Calculated properties

r2SCAN+U gives Mg<sub>2</sub>NiWO<sub>6</sub> (space group R3) an elastic stiffness constant C<sub>15</sub> of -4.4 GPa. r2SCAN+rVV10 predicts that dipotassium tetrabromozincate (space group P2<sub>1</sub>) has an elastic stiffness constant C<sub>46</sub> of -0.8 GPa. r2SCAN+rVV10 gives La<sub>3</sub>As<sub>2</sub>Se (space group Immm) an elastic stiffness constant C<sub>11</sub> of 129 GPa, an elastic stiffness constant C<sub>12</sub> of 22.6 GPa, an elastic stiffness constant C<sub>13</sub> of 69.8 GPa, an elastic stiffness constant C<sub>22</sub> of 178 GPa, an elastic stiffness constant C<sub>23</sub> of 22.5 GPa and an elastic stiffness constant C<sub>33</sub> of 127 GPa. r2SCAN meta-GGA predicts that Zr<sub>3</sub>C<sub>2</sub> (space group C2/m) has an elastic stiffness constant C<sub>11</sub> of 327 GPa, an elastic stiffness constant C<sub>12</sub> of 84.5 GPa, an elastic stiffness constant C<sub>13</sub> of 78.1 GPa, an elastic stiffness constant C<sub>22</sub> of 336 GPa, an elastic stiffness constant C<sub>23</sub> of 77.6 GPa and an elastic stiffness constant C<sub>33</sub> of 319 GPa. r2SCAN meta-GGA predicts that Ag<sub>2</sub>GeS<sub>3</sub> (space group Cmc2<sub>1</sub>) has an elastic stiffness constant C<sub>11</sub> of 65.6 GPa, an elastic stiffness constant C<sub>12</sub> of 49.8 GPa, an elastic stiffness constant C<sub>13</sub> of 40.4 GPa, an elastic stiffness constant C<sub>22</sub> of 83.9 GPa, an elastic stiffness constant C<sub>23</sub> of 48.1 GPa and an elastic stiffness constant C<sub>33</sub> of 89.0 GPa. r2SCAN+rVV10 predicts that PtAsSe4 (space group C2/m) has an elastic stiffness constant C<sub>46</sub> of -9.1 GPa. r2SCAN meta-GGA predicts that Ca3Y3N5 (space group P-1) has an elastic stiffness constant C<sub>24</sub> of -1.5 GPa, an elastic stiffness constant C<sub>25</sub> of -4.4 GPa, an elastic stiffness constant C<sub>26</sub> of 0.6 GPa, an elastic stiffness constant C<sub>34</sub> of 4.9 GPa, an elastic stiffness constant C<sub>35</sub> of 14.9 GPa and an elastic stiffness constant C<sub>36</sub> of -8.1 GPa. r2SCAN+rVV10 gives pyridine iodine monochloride (space group P-1) an elastic stiffness constant C<sub>45</sub> of 2.6 GPa, an elastic stiffness constant C<sub>46</sub> of 2.1 GPa and an elastic stiffness constant C<sub>56</sub> of 1.5 GPa.